Computed values

Cu(110) (clean surface), Mo atom (in Cl4Mo; bonded to 4 Cl, and to 5 Cu of the surface) of the adsorbed product of the step MoCl5 → MoCl4* + Cl*, surface coverage 0.93 nm⁻² by r2SCAN+rVV10 (remark: the product may have lower forms) → shortest bond length Mo-Cl 2.43 Å, longest bond length Mo-Cl 2.50 Å, shortest bond length Mo-Cu (to the surface) 2.72 Å, longest bond length Mo-Cu (to the surface) 2.97 Å, height above the adsorbate-free surface's top heavy atom 1.7 Å
bare CoSi2(111) slab whose topmost trilayer is Si–Co–Si, Mo atom (bonded to 5 Cl, and to Si and Co of the surface) of intact adsorbed MoCl5, surface coverage 0.91 nm⁻² by r2SCAN+rVV10 (remark: at best metastable, as a reacted form is lower) → shortest bond length Mo-Cl 2.34 Å, longest bond length Mo-Cl 2.59 Å, bond length Mo-Si (to the surface) 2.62 Å, bond length Mo-Co (to the surface) 2.83 Å, height above the adsorbate-free surface's top heavy atom 2.0 Å